Calculated properties

tetragonal NbAl3 (I4/mmm, tetragonal), interstitial He (He_i) diffusion, at the top of the highest barrier on the 3D diffusion pathway, 1 Nb and 2 Al neighboring He; r²SCAN; Bader charge of He -0.24 e; Bader volume of He 4.2 Å³
amorphous phase of As2Se3, one He atom, saddle-point configuration at one amorphous cell's bottleneck, nearest atom 1.68 Å from the bottleneck center in the gas-free matrix, minimum penetrant–matrix distance He–As 2.70 Å; r2SCAN+rVV10 (remark: a learned potential made the glass; a lower path may be missing); Bader charge of He -0.04 e; largest displacement of an atom of the glass 1.05 Å; strain energy of the glass 0.30 eV
trigonal Ta2N (P-31m, trigonal), He interstitial, another low-energy site, He with 4 Ta and 1 N neighbors, 1.72 Å from the nearest ideal Ta lattice position; r²SCAN; Bader charge of He -0.18 e; Bader volume of He 3.7 Å³
cubic Al (Fm-3m, cubic), interstitial helium at a coherent (111) twin boundary; r2SCAN (VASP); Bader charge of He (on the lowest site in the fault) -0.2 e; shortest He-Al distance (on the lowest site in the fault) 2.002 Å; Bader charge of He (far from the fault) -0.3 e; shortest He-Al distance (far from the fault) 2.156 Å; relaxation volume (far from the fault) 12.6 Å³
amorphous phase of GeSe2, one He atom, lowest-energy interstitial site of one cell, centre 3.35 Å from the nearest pristine host atom, shortest contact with the host He···Se 3.37 Å, static configuration; r2SCAN+rVV10 (remark: a learned potential made the glass); Bader charge of He -0.02 e; largest displacement of an atom of the glass 0.03 Å; strain energy of the glass 0.00 eV